{"compound": "SrRu2Ga2C", "space_group": "P4/mmm", "method": "r²SCAN", "ħω_p [eV]": 3.31, "√⟨v_F²⟩ [×10⁵ m/s]": 5.44, "ρλ [×10⁻¹⁶ Ω m²]": 25.6, "lowest plasma frequency ωp [eV]": 3.17, "largest principal plasma frequency [eV]": 3.37, "resistivity–mean free path product along the best axis [×10⁻¹⁶ Ω m²]": 23.2}
{"compound": "Cs2Ag2ZrSe2S2", "space_group": "C2", "method": "r²SCAN+rVV10 shifted to the HSE06 gap", "direct absorption onset at α = 1 μm⁻¹ [eV]": 3.39, "computed energy difference ΔE (absorption onset minus band gap) [eV]": 0.50, "direct absorption onset at α = 10 μm⁻¹ [eV]": 3.61, "linear absorption coefficient (direct transitions, 589 nm) [per μm]": 0.00, "ideal solar cell efficiency η (thickness L = 0.5 μm, direct absorption) [%]": 1.5}
{"compound": "Rb3Na(BO3)2", "space_group": "P-3m1", "method": "r²SCAN", "convex hull distance ΔE_hull [meV per atom]": 74, "E_coh per atom [eV atom⁻¹]": 4.72, "theoretical density [g/cc]": 3.17}
{"compound": "Ti4MnPt5", "space_group": "Pmmm", "method": "r²SCAN", "ρ × λ (worst axis) [×10⁻¹⁶ Ω m²]": 24.9, "degree of transport spin polarisation [%]": -3}
{"compound": "NaLaCu2P2", "space_group": "P-3m1", "method": "r²SCAN", "sodium electric field gradient (Vzz) [×10²¹ V/m²]": -0.35, "electric field gradient asymmetry η at the sodium nucleus": 0.00, "unsigned quadrupole coupling constant (QCC) of Na [MHz]": 0.873, "Na NQR frequency ν_NQR (highest line) [MHz]": 0.437, "lanthanum electric field gradient (Vzz) [×10²¹ V/m²]": -0.85, "electric field gradient asymmetry η at the lanthanum nucleus": 0.00}
{"compound": "Ba2Zn2AsPO", "space_group": "Cm", "method": "r²SCAN", "elastic constant C44 [GPa]": 32.0, "elastic constant C55 [GPa]": 36.2, "elastic constant C66 [GPa]": 31.3, "elastic constant C15 [GPa]": 1.5, "elastic constant C25 [GPa]": 10.9, "elastic constant C35 [GPa]": -0.8}
{"compound": "BaCuFeF7", "space_group": "C2", "method": "r²SCAN+U", "elastic constant C44 [GPa]": 23.9, "elastic constant C55 [GPa]": 31.6, "elastic constant C66 [GPa]": 23.9, "elastic constant C15 [GPa]": 2.9, "elastic constant C25 [GPa]": -1.4, "elastic constant C35 [GPa]": 6.0}
{"compound": "Y6Pd5Ga", "space_group": "Cmmm", "method": "r²SCAN", "ħω_p [eV]": 4.14, "√⟨v_F²⟩ [×10⁵ m/s]": 4.71, "ρλ [×10⁻¹⁶ Ω m²]": 14.4, "lowest plasma frequency ωp [eV]": 3.79, "largest principal plasma frequency [eV]": 4.32, "resistivity–mean free path product along the best axis [×10⁻¹⁶ Ω m²]": 12.7}
{"compound": "Cs4GaCl5", "space_group": "I4", "method": "r²SCAN+rVV10", "volume [Å3/atom]": 37.9}
{"compound": "RbNiVO4", "space_group": "R-3", "method": "r²SCAN+U shifted to the HSE06 gap", "real part of the refractive index at 589 nm with the electric field perpendicular to c": 1.95, "refractive index n in the crystallographic c direction at λ = 589 nm": 1.96}
{"compound": "Y3Co2Si4", "space_group": "C2/m", "method": "r²SCAN", "volume [Å3/atom]": 17.7}
{"compound": "Nb2V4Sn3C3", "space_group": "C2/c", "method": "r²SCAN", "ρ × λ (worst axis) [×10⁻¹⁶ Ω m²]": 50.6}